amorphous Zr41Si11N48 with one Zr atom replaced by Mg, mean over sites | PBEsol on r²SCAN geometries (remark: not checked against measurements; a learned potential made the glass; some hops differ from the host atom's; sites were chosen for an easy hop of the host's atom) | binding energy to a neighbouring Zr vacancy (positive if they attract) -0.43 eV | activation energy of the vacancy hop relative to Zr's own (barrier difference less binding) -1.13 eV
amorphous Zr41Si11N48 with one Zr atom replaced by Si, mean over sites | RPBE on r²SCAN geometries (remark: not checked against measurements; a learned potential made the glass; some hops differ from the host atom's; sites were chosen for an easy hop of the host's atom) | binding energy to a neighbouring Zr vacancy (positive if they attract) 0.18 eV | activation energy of the vacancy hop relative to Zr's own (barrier difference less binding) -0.68 eV
Hf on Zr's site in amorphous Zr41Si11N48, mean over sites | PBEsol on r²SCAN geometries (remark: not checked against measurements; a learned potential made the glass; sites were chosen for an easy hop of the host's atom) | binding energy to a neighbouring Zr vacancy (positive if they attract) 0.00 eV | barrier to hop into a neighbouring Zr vacancy 2.20 eV | activation energy of the vacancy hop relative to Zr's own (barrier difference less binding) 0.17 eV
amorphous Ru50Zr50 with one Zr atom replaced by In, mean over sites | RPBE on r²SCAN geometries (remark: not checked against measurements; a learned potential made the glass; only 1 site gave a value; sites were chosen for an easy hop of the host's atom) | binding energy to a neighbouring Zr vacancy (positive if they attract) 0.10 eV | barrier to hop into a neighbouring Zr vacancy 0.27 eV